{"compound": "Y4Co4Al", "space_group": "C2/m", "method": "r2SCAN", "max. atomic-sphere spin moment m_s [Bohr magnetons]": 1.38}